Computed values

Crystal & System & Theory & Remark & C_Q (e²qQ/h) of ¹⁷O [MHz] & Asymmetry parameter of the nuclear quadrupole interaction \\
\hline
amorphous 4:1:1 indium-gallium-zinc oxide & O atom (bonded to 2 In and 1 Zn; to 3 In and 1 Zn without the defect; 3.65 Å from the defect) at interstitial H (charge -1; as a hydroxyl; nearest metals Ga at 2.4 Å, In at 2.6 Å, In at 2.7 Å, In at 2.8 Å and In at 3.2 Å) & DFT (r2SCAN) & such values missed their lab check; a learned potential made the glass; metals trap two of the electrons, and in HSE06 such forms are almost never as stable as charge +1; includes a lasting rearrangement of the glass & 2.65 & 0.40 \\